First-principles data

At the PBEsol level, Rb6Te2Se in Immm shows an average distance between Te and its 8 nearest neighbours of 3.629 Å.